When the cubic AlAs (110) surface (18.1 Å thick film) is calculated with HSEsol, the VBM depth below vacuum is 5.83 eV. Measurements on AlAs (F-43m) find an ionisation energy of 6 eV.
We ran optB88-vdW on a (010) slab of orthorhombic MgCd3O4 (magnesium cadmium oxide) (Amm2) (4.3 Å thick film) (remark: doubtful: it includes the strain energy of another functional's geometry) and found that its surface energy per unit area is 2.15 J m⁻².
When substitutional F on the O site (next to 4 Y) in trigonal Y3ScO6 (yttrium scandium oxide) (P3m1) (1/18 substitution) is calculated with PBEsol, the length of lattice vector a is 3.593 Å, the unit cell dimension c is 11.36 Å, the avg. dopant–NN distance (4 neighbors) is 2.319 Å and the relative change in volume per atom is 0.652 %.
We ran RPBE+U on BaCaTiRuO6 (Pmmm) and found that its calculated electronic band gap is 0.00 eV.
We ran PBEsol on the TiP-type HfAs (11-20) surface (9.4 Å thick film) and found that its average nearest-neighbor distance ⟨dNN⟩ is 2.593 Å, its height difference between the highest and lowest nuclei in the film is 8.013 Å and its closest atom–atom distance is 2.531 Å.
When a neutral Ta vacancy defect (next to 6 Se) in trigonal Ta2Se3S (P3m1) (24-atom cell, μi = μi(pure element)) is calculated with PBE+D3(BJ), the formation energy E_f is 3.47 eV.
When a neutral Br vacancy defect in matlockite-type CaFBr (24-atom cell, μi = μi(pure element)) is calculated with MACE-MPA-0 (machine-learned potential) (remark: doubtful: it relaxed to a cell whose proportions differ from the given one's by over 8%), the formation energy E_f is 3.51 eV.
When the zinc-blende InP (110) surface (10.5 Å thick film) is calculated with PBEsol (remark: doubtful: it includes the strain energy of another functional's geometry), the surface energy per unit area is 0.69 J m⁻². In experiments on the (110) surface of InP (F-43m), the surface energy is 0.86 J/m² ((110) face, fracture surface energy).
We ran PBEsol on a neutral O vacancy in Ba2TiMnO6 (Fm-3m) (30-atom cell) (remark: not the ground state; doubtful: the moment doesn't fit the electron count, so bands are partly filled on this k-mesh) and found that its total spin magnetic moment of the cell is 9.386 Bohr magnetons and its maximum spin magnetic moment on a single atom is 3.249 Bohr magnetons.
We ran HSE06 on a (100) slab of tetragonal YAgTe2 (yttrium silver telluride) (P-42_1m) (6.9 Å thick film) and found that its calculated electronic band gap is 2.04 eV.
We ran WC on the (101) surface of BaNi2P2 (I4/mmm) (7.5 Å film) and found that its work function Φ is 3.80 eV.
When the trigonal GaAlNAs (11-20) surface (P3m1) (5.4 Å thick film) is calculated with PBE, the VBM depth below vacuum is 5.11 eV.
We ran PBE+D3(BJ) on the (110) surface of stishovite (SiO2) (P42/mnm) (14.8 Å film) and found that its electron affinity (EA) is 3.91 eV. In the lab, SiO2 (phase not stated) shows an electron affinity of 0.9 eV.
When a neutral Si vacancy defect (4-fold site) in trigonal GeSi2C2Sn (P3m1) (24-atom cell, μi = μi(pure element)) is calculated with LDA (remark: doubtful: it includes the strain energy of another functional's geometry), the formation energy E_f is 1.45 eV.
When substitutional Zr on the Sn site in a sheet of SnSe2 (tin selenide) (1/12 substitution) is calculated with HSE06, the calculated max. energy gap near EF is 1.244 eV and the calculated gap between the highest occupied and lowest unoccupied levels is 1.244 eV.
We ran LDA on a two-dimensional structure of hexagonal GaS (gallium sulfide) (P6_3mc) (3L) and found that its cleavage energy is 0.14 J m⁻².